First-principles data

When the gas-phase dissociative ionization e⁻ + C5Me5 → C9H12⁺ (SMILES CC1=C(C)C(C)=C(C)[C]1) + CH3 + 2 e⁻ (parent molecule: pentamethylcyclopentadienyl radical) is calculated with B2GP-PLYP-D3(BJ)//ωB97X-D3(BJ) (remark: not checked against measurements; a ground state's spin is unsure), the thermochemical onset at 0 K is 11.50 eV.

We ran CCSD(T)//ωB97X-D3(BJ) on the gas-phase dissociative electron attachment e⁻ + AsH(vinyl) → AsH⁻ + C2H3 (remark: not checked against measurements) and found that its thermochemical onset at 0 K is 1.91 eV.